Computed values

an optimally tuned hybrid (PBE-based) gives W$_3$TeO$_{12}$ (No. 1) a tuned percentage of short-range HF exchange of 23.2 % and a spread of the WF selected for tuning of 1.04 Å².